First-principles data

A two-dimensional structure of GeSb₂Se₄ (R3m) (2L) was studied in r²SCAN+rVV10 (remark: doubtful), where its work function equals 5.81 eV. Within PBE, the (100) surface plane of Nb₃B₂ (P4/mbm) (9.2-Å-thick slab) is found to have a work function of 3.47 eV. When Nb3B2 (P4/mbm) is measured, the work function is 3.3 eV (thermionic emission).